DFT results

PBEsol on HSE06 geometries predicts that a defect pair of an interstitial H atom and a substitutional Si dopant (Hᵢ–Si(Ge)) in diamond-cubic germanium (Fd3̄m) (at the measured lattice, charge 0, spin 1/2, about C3v symmetry, nucleus: Ge with 4 Ge at 2.44 to 2.45 Å, 7.66 Å from the atom with the most spin, mean of 3 alike) (remark: this charge is never the stable one; probably depends on the cell's size; the isotropic part lacks core polarization) has a ⁷³Ge isotropic HF parameter a of -9.50 MHz and a ⁷³Ge anisotropic hf coupling A_aniso (A∥ = A_iso + 2A_aniso) of -0.05 MHz.
r2SCAN on HSE06 geometries gives interstitial F next to interstitial O in zinc-blende SiGe (F-43m) (an ordered alloy, charge 0, spin 1/2, about Cs symmetry, nucleus: Ge with 3 Si at 2.38 to 2.40 Å and 1 O at 2.61 Å, with the most spin) (remark: this charge is never the stable one; sensitive to the k-mesh; the isotropic part lacks core polarization) a ⁷³Ge isotropic HF parameter a of -57.8 MHz and a ⁷³Ge anisotropic hf coupling A_aniso (A∥ = A_iso + 2A_aniso) of -18.2 MHz.
r2SCAN on HSE06 geometries gives a W-on-Ge substitution (WGe) in argutite (germanium dioxide) (charge +1, spin 1/2, about D2h symmetry, nucleus: Ge with 6 O at 1.85 to 1.92 Å, 2.95 Å from the atom with the most spin, mean of 2 alike) (remark: the isotropic part lacks core polarization) a ⁷³Ge isotropic HF parameter a of -76.2 MHz and a ⁷³Ge anisotropic hf coupling A_aniso (A∥ = A_iso + 2A_aniso) of -0.92 MHz.